Simulation summary

r2SCAN on HSE06 geometries run on baddeleyite-type HfO2, carbon substitutional on oxygen adjacent to a lanthanum substitutional on hafnium, charge -2, spin 1/2, on the O site with 4 Hf at a mean 2.20 Å, about C1 symmetry, nucleus: C with 3 Hf at 2.15 to 2.20 Å and 1 La at 2.37 Å, part of the defect and with the most spin finished: net spin on the atom (in its Voronoi cell) = 0.703 electrons
r2SCAN on HSE06 geometries run on 4H-SiC, molybdenum substitutional on silicon, 4H polytype, charge +1, spin 1/2, on the quasi-cubic site of Si, about Cs symmetry, nucleus: C with 4 Si at 1.88 to 1.89 Å, 4.84 Å from the atom with the most spin, mean of 2 alike finished: net spin on the atom (in its Voronoi cell) = 0.004 electrons